First-principles data

With hybrid DFT (HSE06), we obtain for an O atom (bonded to 2 Si at 1.62 to 1.63 Å with an angle of 133°; 1.6 Å from the defect's centre; 5.6 Å into the amorphous SiO2 from the interface) at a Si dangling bond (backed by three O) (charge 0; spin moment 1 μB; 6.1 Å into the amorphous SiO2 from the interface) in a stack of Si0.75Ge0.25(110) strained to Si, with nitrided SiO2 on top (remark: one small model of the interface) a ground-state intrinsic atomic orbital (IAO) charge on the oxygen atom of -0.91 e.